Simulation summary

compound	space group	case	functional	mean transverse normal strain [%]
Ga1 Ni5 Zn4	P4/m	-3.6% strain applied along the [001] axis	DFT (PBE)	1.466